Computed values

unsupported 8-cation-layer (010) slab cleaved from ferroelectric o-HfO2 (Pca21), polar axis c, bare / HSE06 on r²SCAN+rVV10 geometries (remark: not checked against measurements; the k-mesh can miss a band edge) / ionisation energy (mean of both faces): 8.16 eV / average electron affinity (EA) of the top and bottom surfaces: 2.77 eV / calculated bandgap energy (counting any surface states): 5.4 eV
freestanding Hf0.5Zr0.5O2 membrane with (-101) faces and 3 cation layers, derived from the monoclinic P21/c polymorph, Hf and Zr in alternate planes, bare / one-shot HSE06 on r²SCAN+rVV10 orbitals and geometries (remark: not checked against measurements; the film left that phase as it relaxed, and what it became depends on the search; the k-mesh can miss a band edge) / ionisation energy (mean of both faces): 7.92 eV / average electron affinity (EA) of the top and bottom surfaces: 2.46 eV / calculated bandgap energy (counting any surface states): 5.5 eV